First-principles data

Ti$_4$MoCu$_3$ (space group P4/mmm), neutral Mo vacancy (V$_\text{Mo}$), 32-atom cell, from the pure elements / DFT (r2SCAN) / E$_{form}$: 2.1 eV
Nb$_3$S$_4$ (space group P6$_3$/m), F-for-S substitution (F$_\text{S}$) (6-fold site), 1 in 16 / DFT (r2SCAN) / unit-cell parameter a: 9.647 angstrom / unit-cell edge length c: 3.360 angstrom / average of the 6 shortest interatomic distances from the doping site: 2.649 angstrom / volumetric strain based on volume per atom: -0.683 %
La$_4$AsTe$_7$ (space group P$\bar{4}$m2), neutral H at an interstitial site (H$_\text{i}$), 24-atom cell / hybrid DFT (HSE06) / DOS within ~0.4 eV of E$_F$: 0.194 states/eV per atom
Mg$_6$S$_5$Se (space group C2/m), Te-for-Se substitution (Te$_\text{Se}$), 1 in 6 / SevenNet-l3i5 (machine-learned potential) / substitution energy E$_{sub}$: 1.4 eV